DFT results

VASP (PBE) run on 3C-BP voltage-blocking layer 5 µm thick with a dopant concentration of 2·10¹⁵ cm⁻³ (remark: an upper limit) finished: log10 of the tunnelling current at breakdown = -20 A/cm²
VASP (PBE) run on 4-micrometre-thick layer of 4H SiC containing 2 × 10¹⁵ dopant atoms per cubic centimetre (remark: an upper limit) finished: log10 of the tunnelling current at breakdown = -20 A/cm²
Quantum ESPRESSO (PBE) run on 14 µm thick 3C-C layer with a doping concentration of 2 × 10¹⁵ cm⁻³ (remark: an upper limit) finished: log10 of the tunnelling current at breakdown = -20 A/cm²